Q: What does r2SCAN give for TiMoRu in P4/nmm?
A: The ρλ figure of merit for c-axis transport is 22.74 10⁻¹⁶ Ω m².

Task: estimate the HSE06 result for BaCa3P4As4 in Cm (remark: doubtful: it includes the strain energy of another functional's geometry).
Answer: formation energy -0.7 eV/atom